{"formula": "cubic trizirconium tetranitride", "case": "substitutional Re on the Zr site, 1 of 12 replaced", "xc": "MACE-MPA-0+D3(BJ) (machine-learned potential)", "energy of substitution [eV]": 4.7}
{"formula": "Hf3 V1 Zn8", "sg": "Cm", "case": "substitutional Al on the Zn site (site 2 of 4), 1 of 24 replaced", "xc": "BEEF-vdW", "remark": "doubtful: it includes the strain energy of another functional's geometry", "energy of substitution [eV]": -0.5}
{"formula": "orthorhombic copper zinc silicon selenide", "case": "substitutional Cr on the Si site, 1 of 4 replaced", "xc": "PET-OMat-S (machine-learned potential)", "energy of substitution [eV]": 0.6}
{"formula": "O9 S2 U1", "sg": "P-1", "case": "substitutional N on the O site (site 1 of 9), 1 of 18 replaced", "xc": "r2SCAN meta-GGA", "energy of substitution [eV]": 4.7}
{"formula": "potassium iododichloride (KICl2)", "sg": "R-3m", "case": "substitutional Se on the I site, 1 of 7 replaced", "xc": "r2SCAN+D3(BJ)-ATM", "energy of substitution [eV]": 1.7}
{"formula": "fischesserite Ag3AuSe2", "case": "substitutional Mg on the Au site, 1 of 4 replaced", "xc": "optB86b-vdW", "remark": "doubtful: it includes the strain energy of another functional's geometry", "energy of substitution [eV]": -0.8}
{"formula": "Co2HfSi2", "sg": "I4/mmm", "case": "Ti substituting for Hf, 1 in 5", "xc": "optPBE-vdW", "remark": "doubtful: it includes the strain energy of another functional's geometry", "energy of substitution [eV]": 0.7}
{"formula": "In2 Pd1 Y6", "sg": "P-62m", "case": "substitutional Lu on the Y site (14-fold site), 1 of 18 replaced", "xc": "DFT (PBEsol)", "energy of substitution [eV]": 0.0}